Computed values

* Mo2NaO8Y in I-4, #82: r2SCAN meta-GGA formation energy -2.6 eV/atom